First-principles data

r²SCAN+SOC gives the (100) surface plane of silver arsenide (Ag$_8$As) (I4/mmm, tetragonal) (13.0 Å thick layer) a DOS within ~0.2 eV of E$_F$ of 0.340 states/eV per atom.

HSE06 hybrid DFT predicts that the (001) surface of Pd3AuSn (C2/c) (6.9 Å film) has a DOS within ~0.2 eV of E$_F$ of 0.357 states/eV per atom.

HSE12 predicts that the (11$\bar{2}$0) surface plane of Be$_6$NiZn intermetallic (R$\bar{3}$m, rhombohedral) (3.7 Å thick layer) has a DOS within ~0.2 eV of E$_F$ of 0.271 states/eV per atom.

r²SCAN+SOC gives the (100) surface plane of zirconium antimonide (Zr$_2$Sb) (I4/mmm, tetragonal) (8.2 Å thick layer) a DOS within ~0.2 eV of E$_F$ of 1.049 states/eV per atom.

r2SCAN meta-GGA gives the (100) surface plane of Mo$_3$IrPt$_2$ intermetallic (P2/m, monoclinic) (9.7 Å thick layer) a DOS within ~0.2 eV of E$_F$ of 0.757 states/eV per atom.

TM gives the (110) surface of Rh4Pt5Zn (P4/mmm) (5.8 Å film) a DOS within ~0.2 eV of E$_F$ of 1.560 states/eV per atom.

HISS+SOC gives the (100) surface plane of TaNb$_3$Mo intermetallic (P$\bar{1}$, triclinic) (10.3 Å thick layer) a DOS within ~0.2 eV of E$_F$ of 0.765 states/eV per atom.

vdW-DF gives the (001) surface of SrPdSi (P213) (9.7 Å film) a DOS within ~0.2 eV of E$_F$ of 0.587 states/eV per atom.

DFT (PBEsol) predicts that Ta$_2$MoGa intermetallic (P4/mmm, tetragonal) has a DOS within ~0.2 eV of E$_F$ of 0.615 states/eV per atom, a mean magnitude of the group velocity on the Fermi surface of 3.819 10⁵ m/s, a G$_{Hill}$ of 89.29 GPa, a VRH Young's modulus of 234.6 GPa, an elastic stiffness coefficient c$_{11}$ of 293.9 GPa and an elastic stiffness coefficient c$_{12}$ of 180.8 GPa.

DFT (PBEsol) predicts that the (11-20) surface of YGa3Al2 (P-3m1) (4.5 Å film) (remark: doubtful) has a DOS within ~0.2 eV of E$_F$ of 0.612 states/eV per atom.

HSE06 hybrid DFT predicts that BaFe2H6 (P6/mmm) has a DOS within ~0.2 eV of E$_F$ of 0.113 states/eV per atom, a spin polarization near E$_F$ of -58.68 % and a maximum site-projected spin moment of 2.604 μ_B.

HSE06 hybrid DFT gives a (11-20) film of CoCuSn4 (about 9 Å thick ({110} on the underlying cubic axes), with In for the outermost Sn) a DOS within ~0.2 eV of E$_F$ of 0.398 states/eV per atom.

DFT-LDA predicts that the (110) surface of WMoAl2 (P4mm) (6.8 Å film) has a DOS within ~0.2 eV of E$_F$ of 0.715 states/eV per atom.

DFT (PBEsol) gives the (100) surface of CaCo2As2 (P4/nmm) (6.1 Å film) a DOS within ~0.2 eV of E$_F$ of 0.792 states/eV per atom and a maximum site-projected spin moment of 0.000 μ_B.

PBEsol+D3(BJ) predicts that the (11$\bar{2}$0) surface plane of Mg$_7$In$_2$ intermetallic (P$\bar{3}$1m, trigonal) (11.0 Å thick layer) (remark: doubtful) has a DOS within ~0.2 eV of E$_F$ of 0.442 states/eV per atom.

GAM predicts that the (101) surface plane of Nb$_8$Ru intermetallic (I4/mmm, tetragonal) (12.3 Å thick layer) has a DOS within ~0.2 eV of E$_F$ of 1.033 states/eV per atom.

optB88-vdW predicts that the (001) surface plane of NbSn intermetallic (Cmcm, orthorhombic) (11.1 Å thick layer) has a DOS within ~0.2 eV of E$_F$ of 0.560 states/eV per atom.

r2SCAN meta-GGA gives the (101) surface plane of zirconium titanium germanide (Zr$_2$TiGe$_2$) (P4/mbm, tetragonal) (11.6 Å thick layer) a DOS within ~0.2 eV of E$_F$ of 0.907 states/eV per atom.

HSEsol gives a (110) slab of Ti$_2$MoAl intermetallic (thickness ≈ 14 Å, Nb substituted for the outermost Ti) a DOS within ~0.2 eV of E$_F$ of 0.517 states/eV per atom.

HSE06 hybrid DFT gives a (110) slab of Sc$_2$FePt intermetallic (thickness ≈ 11 Å, Co substituted for the outermost Fe) a DOS within ~0.2 eV of E$_F$ of 0.450 states/eV per atom.

DFT (PBEsol) predicts that La$_2$RuPd intermetallic (Fm$\bar{3}$m, cubic) has a DOS within ~0.2 eV of E$_F$ of 0.605 states/eV per atom and a mean magnitude of the group velocity on the Fermi surface of 3.480 10⁵ m/s.

r²SCAN+SOC predicts that the (11$\bar{2}$0) surface plane of Nb$_4$V$_2$Mo$_3$ intermetallic (P$\bar{3}$m1, trigonal) (6.7 Å thick layer) (remark: doubtful) has a DOS within ~0.2 eV of E$_F$ of 1.236 states/eV per atom.

r2SCAN meta-GGA predicts that the (100) surface plane of cobalt niobium germanide (CoNbGe$_2$) (P4/nmm, tetragonal) (3.7 Å thick layer) has a DOS within ~0.2 eV of E$_F$ of 0.735 states/eV per atom.

r2SCAN meta-GGA predicts that a (001) slab of Y$_6$Ru$_5$Ag intermetallic (film thickness ~7 Å, {110}-oriented with respect to the parent cubic axes, Os in place of the outermost Ru) has a DOS within ~0.2 eV of E$_F$ of 1.070 states/eV per atom.